DFT results

We ran r2SCAN on HSE06 geometries on C on O's site next to a vacancy of O in alpha-Al2O3 (R-3c) (charge +1, spin 1/2, about C1 symmetry, nucleus: Al with 5 O at 1.88 to 2.02 Å and 1 C at 1.99 Å, 1.99 Å from the atom with the most spin) (remark: the isotropic part lacks core polarization) and found that its isotropic component of the aluminum-27 hyperfine interaction is 32.6 MHz and its ²⁷Al dipolar hyperfine coupling b (A<sub>∥</sub> = a<sub>iso</sub> + 2b) is 5.58 MHz.

When CCHCHCO* → CHCHC* + CO* on Ni(111) is calculated with harmonic transition-state theory on RPBE//rev-vdW-DF2, the 200 °C forward rate constant, log10(k/s⁻¹) is 7.8, the 300 °C forward rate constant, log10(k/s⁻¹) is 8.7, the 400 °C forward rate constant, log10(k/s⁻¹) is 9.4 and the log₁₀(k_−1/s⁻¹), reverse step, per site with θ = 1 for each reacting adsorbate, T = 300 °C is 2.5.

When the product complex of the gas-phase reaction WF6 + Si(OH)2(OSiH3)2 → W(OSi(OH)(OSiH3)2)F5 + HF (singlet; second reactant: a molecular model of a geminal silanol; surface modeled: silica) is calculated with ωB97X-D3(BJ), the H–F distance (bond formed in the reaction) is 0.94 Å and the Mayer bond index of the H-F bond that the reaction creates is 0.92.

We ran B3LYP-D4/C-PCM on the second intermediate in the aqueous cleavage of the Sb-O bond of Sb(OH)2-OSb(OH)2 (a cluster model of the native oxide of a III-V compound of Sb) by HF2⁻ (3 further explicit waters, etchant at 1 mol/L, associative path; at this point: adduct) and found that its Sb(central)–O(leaving) bond length is 2.331 Å, its antimony–fluorine distance in the new bond is 2.086 Å and its angle between the newly formed bond and the leaving-group bond is 164 degrees.

We ran r²SCAN on a free-standing 0.57 nm thick (001) film of TaP (I41md) (4 atomic layers, unlike faces with the top one Ta-terminated) (remark: magnetic here, unlike the bulk, perhaps spuriously; functionals differ widely on its moments) and found that its max. site magnetic moment is 0.81 μ_B, its lowest signed atom-resolved magnetic moment (positive along the largest moment) is -0.03 μ_B and its Σμ_i over all atoms in the 4-atom cell is 0.90 μ_B.

We ran HSE06//r2SCAN+rVV10 on the reaction H2O(g) → O(surface) + H2(g) on initially clean Ge(100)-p(2×2) with buckled dimers after adsorption of 12.5 O atoms per nm² (lateral cell area of 1.28 nm²) (remark: r2SCAN+rVV10 missed its lab check on metals; a rebuilt layer, which a real surface needn't reach) and found that its mean reaction energy between zero coverage and this coverage is -0.01 eV.

We ran rev-vdW-DF2 on adsorbed HF on bare Mo(110) (coverage 0.89 per nm², reacted: split into F (on Mo) and H (on Mo), 1 F-H bond opened) (remark: the same calculation in r2SCAN+rVV10 missed its lab check; other products may be lower) and found that its reactive adsorption energy E<sub>ads</sub> vs. gas-phase adsorbate (more negative = stronger binding) is -1.98 eV.

We ran r2SCAN+rVV10 on r2SCAN geometries on an excess Rh atom dissolved in fluorosilicate glass (SiOF) at 7% F (net charge -1, Fermi energy at midgap, cell average over ground-state sites) (remark: not checked against measurements; the glass is a bond-switching model) and found that its solution energy referenced to bulk Rh is 5.70 eV and its solution energy referenced to the isolated Rh atom is -0.09 eV.

When an O atom (bonded to 2 In, 1 Ga and 1 Zn; 3.67 Å from the defect) at interstitial H (charge -1; as H on metal; nearest metals Ga at 1.7 Å, Zn at 2.0 Å, Zn at 2.4 Å, Zn at 2.8 Å and Zn at 3.2 Å) in amorphous oxide with a metal composition of In:Ga:Zn = 2:1:3 is calculated with r²SCAN (remark: such values missed their lab check; a learned potential made the glass; usually not the lowest form at this charge), the C_Q(¹⁷O) is 2.49 MHz and the EFG tensor asymmetry is 0.56.

We ran r2SCAN ΔSCF on r2SCAN+rVV10 geometries on a surface Ru atom (bonded to H, O and 9 Ru; 1.1 Å below the adsorbate-free surface's top heavy atom; one of 2 alike) beside the adsorbed product of the step N2H4 → NHNH2* + H* (N2H4 dissociates at a bond to H) on Ru(0001), with a quarter layer of O in hcp hollows (2×2) (coverage 0.99 per nm²) (remark: the product may have lower forms) and found that its BE(Ru 3d5/2) relative to the Fermi edge with single-line experimental calibration is 280.07 eV, its Ru 3d5/2 core-level shift with respect to the substrate line is 0.08 eV, its initial-state contribution to the substrate-referenced ruthenium 3d5/2 binding-energy shift is 0.15 eV and its final-state component of the Ru 3d5/2 CLS (referenced to the substrate line) is -0.07 eV.

We ran LDA on Pca2₁ ZrO<sub>2</sub> with 3.12% Ca on cation sites, compensated by vacancies on 1.56% of O sites (biaxially strained (-1%) (001) film, single Zr<sub>31</sub>CaO<sub>63</sub> SQS, coherent polarization reversal by exchange of the polar and nonpolar spacer layers) (remark: not checked against measurements) and found that its ferroelectric switching barrier is 40.2 meV per formula unit, its energy of the polarization-reversed state with respect to the starting state, for a fixed dopant arrangement is 22.7 meV per formula unit and its P<sub>s</sub> along c (ΔP/2) is 53.8 μC/cm².

We ran r²SCAN on the Σ9 (114)[1-10] STGB in fcc Au (remark: a lower structure may exist; may depend on the cell's size) and found that its largest interstitial void radius, measured to the nearest nucleus is 2.20 Å.

When HfCp(NMe2)3 adsorbed on hydroxylated monoclinic HfO2(-111), with 2.3 terminal OH and 2.3 bridging OH per nm² (molecular adsorption, coverage 0.76 nm⁻²) is calculated with HSE06-D3//r2SCAN+rVV10 (remark: not checked against measurements), the E<sub>slab</sub>+ads − E<sub>slab</sub> − E<sub>ads</sub>,free is -1.55 eV.

We ran PBEsol + Boltzmann transport with a constant mean free path on CaRu2Ge2 (I4/mmm) (r2SCAN structure) (remark: the same calculation in r2SCAN missed its lab check; so anisotropic that a polycrystal's value can lie far from the mean) and found that its apparent carrier density 1/(e·abs(⟨R<sub>H</sub>⟩)) at 295 K is 1.02 ×10²² cm⁻³ and its 295 K Hall mobility per nm of MFP is 2.78 cm2/V·s.

We ran r²SCAN on orthorhombic nickel monosilicide (NiSi) (Pnma, No. 62) (MnP-type phase, lattice parameters b < a < c, shear deformation in the (010)[001] system with relaxation of the other stresses) and found that its separation of the neighboring nickel atoms pulled apart most when sheared to 0% strain is 2.686 Å, its separation of the neighboring nickel atoms pulled apart most when sheared to 1.4% strain is 2.709 Å, its separation of the neighboring nickel atoms pulled apart most when sheared to 3.5% strain is 2.745 Å, its separation of the neighboring nickel atoms pulled apart most when sheared to 7% strain is 2.814 Å, its separation of the neighboring nickel atoms pulled apart most when sheared to 8.8% strain is 2.874 Å and its separation of the neighboring nickel atoms pulled apart most when sheared to 10.5% strain is 2.948 Å.

We ran rev-vdW-DF2 on r2SCAN+rVV10 geometries on the reaction Si-O + H2O → Si-OH + H-O of one molecule with one Si-O bond in non-crystalline Hf<sub>2</sub>Si<sub>2</sub>O<sub>5</sub>N<sub>2</sub> (at one representative 1.7 Å bond, attacked Si coordinated to 3 O and 1 N, leaving O coordinated to 2 Si and 1 Hf at 121° and 127° to that bond) (remark: barely checked against measurements; a learned potential made the glass; other bonds change too; probably about 0.2 eV too low, to judge by coupled cluster on molecules; the search is unsure in glasses with a metal) and found that its reaction barrier measured from the free molecule and the empty glass is 2.08 eV.

When gaseous Si2H5Cl (name: chlorodisilane) is calculated with PBE0-D3(BJ)//ωB97X-D3(BJ), the vertical IE is 10.20 eV and the adiabatic ionization energy (AIE) is 9.41 eV.

We ran rev-vdW-DF2//r2SCAN+rVV10 on the reaction Ru(tmm)(CO)3 → Ru(tmm)(CO)2* + CO (Ru(tmm)(CO)3 = tricarbonyl(trimethylenemethane)ruthenium) on native oxide of molybdenum, modeled as amorphous MoO<sub>3</sub> with 4.1 OH per nm² (lateral cell area: 1.46 nm²) (remark: r2SCAN+rVV10 missed its lab check on barriers; a lower path may exist; its electronic state is in doubt; may be too low, as electrons probably enter the slab's coarsely sampled conduction band; one patch of a glass that a learned potential made) and found that its E<sub>a</sub> from the adsorbed state is 1.87 eV and its ΔE<sub>TS</sub> (vs. separated reactants) is 1.21 eV.

When dicarbonyl(cyclopentadienyl)(ethyl)ruthenium adsorbed on bare C54-TiSi2(001) (1.57 nm² cell) is calculated with transition-state theory on r2SCAN+rVV10 (remark: not checked against measurements; includes a rearrangement of the surface; the adsorbed molecule has a nearly broken bond; the slab has a lower form), the Arrhenius activation energy E<sub>a</sub>,des for desorption of the intact molecule, T = 250 °C is 2.85 eV, the log10 of the pre-exponential factor for molecular desorption in s⁻¹ at 250 °C is 22.4, the base-10 logarithm of the rate constant for desorption of the intact molecule in s⁻¹ at 150 °C is -11.6, the base-10 logarithm of the rate constant for desorption of the intact molecule in s⁻¹ at 250 °C is -5.0, the base-10 logarithm of the rate constant for desorption of the intact molecule in s⁻¹ at 350 °C is -0.7 and the base-10 logarithm of the rate constant for desorption of the intact molecule in s⁻¹ at 450 °C is 2.5.

We ran TASK on a-Al<sub>2</sub>O<sub>3</sub>/a-InGaZnO<sub>4</sub> interface with a nearby oxygen vacancy (distance from interface 1 into the amorphous InGaZnO<sub>4</sub>: 1.5 Å) (remark: one site in one model; the glass itself may hold the carrier; a nearby site is lower; a lower state of another sort isn't counted; the carrier is trapped on other atoms nearby; a lower structure may be missing; the same calculation in HSE06 missed its lab check) and found that its thermodynamic transition level ε(+2/0) relative to the valence band maximum of amorphous InGaZnO<sub>4</sub> is 1.93 eV.

We ran r2SCAN+rVV10 on the reaction C (second layer) + Si (top layer) → C (top layer) + Si (second layer) (direct exchange between the top two layers; the two bonded atoms swap places directly, with no adatom or vacancy to help) on clean Si(001)-(2×1) surface, ε<sub>xx</sub> = ε<sub>yy</sub> = +1.5% (2.44 nm² slab cell) and found that its zero-point correction to the activation barrier (from an intermediate) is -0.02 eV and its difference in zero-point energy between products and reactants (products minus reactants) is 0.04 eV.

We ran B2GP-PLYP-D3(BJ)//ωB97X-D3(BJ) on the gas-phase dissociative ionization e⁻ + GeBrI → GeI⁺ + Br + 2 e⁻ (remark: not checked against measurements) and found that its thermochemical onset at 0 K is 10.51 eV.

We ran rev-vdW-DF2//r2SCAN+rVV10 on Mo(CO)6 adsorbed on a full inhibitor layer of acetic acid (bound by AcOH → C2H3O2* + ½ H2; 7.4 per nm²) on clean W(110) (lateral cell area: 1.48 nm²) (remark: not checked against measurements) and found that its energy change on adsorption of the intact molecule (negative if bound) is -0.31 eV.

When Gd,Ta-codoped polar orthorhombic Hf<sub>0.5</sub>Zr<sub>0.5</sub>O<sub>2</sub> (Pca2₁) with 3.12% Gd and 3.12% Ta on the cation sites (all stresses relaxed to zero, one SQS model Hf<sub>15</sub>Zr<sub>15</sub>GdTaO<sub>64</sub>, homogeneous (not domain-wall) switching with polar and spacer layers swapped) is calculated with r2SCAN+rVV10, the mean anion travel with respect to the cation sublattice is 0.574 Å and the anion effective charge Z<sub>eff</sub> averaged over its displacement is -1.96 e.